Computed values

Crystal & Space group & System & Method & Magnetic moment [μB/atom] \\
\hline
rhombohedral NiClBr & R3m, no. 160 & isolated sheet, 1 monolayer & LDA+U & 0.67 \\